DFT results

| crystal | symmetry | functional | remark | direct absorption edge (α = 1 μm⁻¹) [eV] | calculated energy difference ΔE (absorption onset minus band gap) [eV] | direct absorption edge (α = 10 μm⁻¹) [eV] | optical absorption coefficient for vertical transitions at a wavelength of 589 nm [per μm] | ideal solar conversion efficiency of a 0.5 micron thick PV cell without phonon-assisted absorption [%] |
|---|---|---|---|---|---|---|---|---|
| CsTl2YF6 | R-3 | r2SCAN shifted to the HSE06 gap | - | 5.88 | 0.24 | 6.00 | 0.00 | 0.0 |
| Mg14CoFeO16 | P4/mmm | r2SCAN+U shifted to the HSE06 gap | - | 5.14 | 1.84 | 5.93 | 0.00 | 0.0 |
| CdI2-type PtO2 | - | r2SCAN+rVV10 shifted to the HSE06 gap | - | 3.60 | 0.63 | 3.73 | 0.00 | 0.7 |
| monoclinic Li2SO4 | - | r2SCAN shifted to the HSE06 gap | - | 9.15 | 1.00 | 9.96 | 0.00 | 0.0 |
| C14H9BrN4O | C2/m | r2SCAN+rVV10 shifted to the HSE06 gap | - | 3.79 | 0.14 | 3.83 | 0.00 | 0.4 |
| BaBiMgF7 | P2_1/c | r2SCAN shifted to the HSE06 gap + spin-orbit coupling | - | 5.94 | 0.02 | 5.96 | 0.00 | 0.0 |
| RbLiMnSe2 | I-4m2 | r2SCAN+rVV10 shifted to the HSE06 gap | - | 3.49 | 0.35 | 3.80 | 0.00 | 1.1 |
| RbBeP | C2/m | r2SCAN+rVV10 shifted to the HSE06 gap | - | 3.05 | 0.34 | 3.10 | 0.00 | 4.6 |
| AgAlSiSe4 | I-4 | r2SCAN+rVV10 shifted to the HSE06 gap | - | 3.31 | 0.36 | 3.61 | 0.00 | 1.9 |
| Ag6W3O8(TeO3)4 | C2/c | r2SCAN shifted to the HSE06 gap | - | 3.94 | 0.05 | 4.06 | 0.00 | 0.1 |
| Cs2LaCeS4 | P2/m | r2SCAN+rVV10 shifted to the HSE06 gap | - | 3.14 | 0.25 | 5.24 | 0.00 | 3.0 |
| C20H22MnN12O4 | P-1 | r2SCAN+rVV10 shifted to the HSE06 gap | - | 5.05 | 1.36 | 5.14 | 0.00 | 0.1 |
| C12H10HgSe2 | P2_1/c | r2SCAN+rVV10 shifted to the HSE06 gap | - | 3.22 | 0.25 | 3.27 | 0.00 | 2.5 |
| rhabdophane-type CePO4 | - | r2SCAN+U shifted to the HSE06 gap | - | 6.63 | 1.92 | 8.25 | 0.00 | 0.0 |
| K2ScHCl6 | C2/m | r2SCAN+rVV10 shifted to the HSE06 gap | - | 5.38 | 0.02 | 5.61 | 0.00 | 0.0 |
| ErP5O14 | Pnma | r2SCAN shifted to the HSE06 gap | 4f levels left out | 8.25 | 0.58 | 8.92 | 0.00 | 0.0 |